Computed values

With DFT-PBE, we obtain for monoclinic Re2TiTa [P2/m] a ρ_calc of 15.78 g/cc, a mean nearest-neighbour (NN) spacing of 2.694 Å, a unit-cell edge length a of 2.781 Å, a length of lattice vector b of 4.386 Å, a c-axis length of 5.247 Å and a β angle of the conventional unit cell of 98.78 degrees. Calculations on tetragonal Al3SbAs2 [I-4m2] with PW91 yield a calculated band-gap energy of 1.11 eV. With MACE-MPA-0 (machine-learned potential), we obtain for tetragonal Hf2SnPbO6 [P4/mmm] (remark: without LO-TO splitting) a highest optical phonon frequency at Γ of 747 cm-1. Calculations on monoclinic AlIn2PAs2 [Cm] (P = 4 GPa) with HSE06@PBE yield a calculated band-gap energy of 1.50 eV. With DFT-HSE06, we obtain for trigonal PbSi2C3 [P3m1] a calculated lowest direct bandgap of 1.674 eV. With DFT-PBE, we obtain for FeCo2Ni [P4/mmm] a ΔHf of 0.02 eV atom⁻¹. Calculations on cubic NiFe [Pm-3m] with DFT-PBEsol yield a net magnetization of 1.75 Bohr magnetons per atom. In experiments on Fe0.5Ni0.5 (alloy, Fm-3m), the saturation moment per atom is 1.56 μB (single crystal, 300 K, disordered, volume magnetization). With DFT-PBEsol, we obtain for monoclinic InSc7N8 [C2/m] ((010) in-plane biaxial strain of +0.5%) a hole effective mass mh* harmonically averaged over directions of 0.362 m₀. Calculations on rhombohedral PtMgSr3O6 [R-3c] with DFT-PBE (remark: doubtful) yield an electron effective mass m* of 5.77 m₀. Calculations on orthorhombic GeSi3C3Sn [Pmm2] ([100] axis strained uniaxially by -1.5%) with GFN1-xTB (tight binding) yield a volume of 13.7 A^3/atom. Calculations on orthorhombic MnCd3S4 [Amm2] with DFT-PBEsol yield a largest single-site spin moment (m_max) of 4.175 μB and a hole effective mass mh* harmonically averaged over directions of 0.315 m₀. With DFT-PBE, we obtain for orthorhombic Ir3TaO8 [Cmmm] (uniaxially strained by -2.25% along [001], zero transverse strain) a calculated band-gap energy of 0.00 eV.